Simulation summary

Al2NP (11-20) surface in R3m, 10.3 Å film by HSE06+D3(BJ) => calculated E_gap 1.58 eV
Fe3Mn3Sb2P in P-6 by r²SCAN => calculated E_gap 0.00 eV